DFT results

solute Zn at the Σ9 (111)/(-1-15) asymmetric grain boundary ([1-10] tilt axis) in fcc copper, most stable site, one solute atom per 1.00 nm²
functional: r²SCAN
nearest Cu neighbour distance from the Zn solute: 2.54 Å
Bader charge of the Zn solute: 0.26 e
Zn solute Voronoi volume: 12.9 Å3